formula & space group & method & volume [Å³ per atom] \\
\hline
RuN$_{4}$ & P$\bar{1}$ & r2SCAN & 8 \\